- CaMgZn2Bi2N6 [P1]: WC (remark: doubtful: it includes the strain energy of another functional's geometry) mixing enthalpy with respect to P1 CaMg3Bi2N6 and P1 CaZn3Bi2N6 -3.798 meV/atom